First-principles data

B-ditantalum pentoxide (-4.5% strain applied along the [100] axis) was studied in DFT-HSE06, where its longest Ta bond length in the first coordination shell equals 2.206 Å and its mean transverse strain ε_trans equals 1.240 %. TaSrH₇ (space group P2₁/m, #11) (under 3 GPa pressure) was studied in DFT-HSE06, where its longest Ta bond length in the first coordination shell equals 2.021 Å and its dilatation ΔV/V equals -5.575 %. Ti₃TaC₂Ge₂ (space group Pmm2, #25) (+0.8% strain applied along the [001] axis) was studied in DFT-r2SCAN, where its longest Ta bond length in the first coordination shell equals 2.231 Å and its mean transverse strain ε_trans equals -0.156 %. Within DFT-HSE06, TaBiBa₂O₆ (space group C2/m, #12) (+0.75% strain applied along the [001] axis) is found to have a longest Ta bond length in the first coordination shell of 1.996 Å and a mean transverse strain ε_trans of -0.248 %. Within DFT-r2SCAN, Co₅Ta₃ (space group Cmmm, #65) (under 8 GPa pressure) is found to have a longest Ta bond length in the first coordination shell of 2.944 Å and a dilatation ΔV/V of -2.963 %. TaHfTeSSe₂ (space group Pm, #6) (under biaxial strain of -1.2% in the (001) plane) was studied in r²SCAN+rVV10, where its longest Ta bond length in the first coordination shell equals 2.788 Å and its lattice strain Δd/d_0 of the (001) planes equals 0.576 %. Within r²SCAN+D3(BJ), TaSe₅ (space group Cmcm, #63) is found to have a longest Ta bond length in the first coordination shell of 2.673 Å. MnTa₅ (space group Cmmm, #65) (under biaxial strain of -4.5% in the (001) plane) was studied in DFT-r2SCAN, where its longest Ta bond length in the first coordination shell equals 3.379 Å and its lattice strain Δd/d_0 of the (001) planes equals 5.175 %. TiTaSi₄ (space group P2/c, #13) (under biaxial strain of +0.75% in the (100) plane) was studied in DFT-r2SCAN, where its longest Ta bond length in the first coordination shell equals 3.265 Å and its lattice strain Δd/d_0 of the (100) planes equals -0.334 %. TaTi₃C₃ (space group Cmcm, #63) (under biaxial strain of -0.8% in the (010) plane) was studied in DFT-r2SCAN, where its longest Ta bond length in the first coordination shell equals 2.163 Å and its lattice strain Δd/d_0 of the (010) planes equals 0.514 %. Within r²SCAN+D3(BJ), 1T'-tantalum(IV) telluride (space group C2/m, #12) (under 4.5 GPa pressure) is found to have a longest Ta bond length in the first coordination shell of 2.865 Å and a dilatation ΔV/V of -8.238 %. Within DFT-r2SCAN, PdVTa₄ (space group Amm2, #38) is found to have a longest Ta bond length in the first coordination shell of 3.356 Å.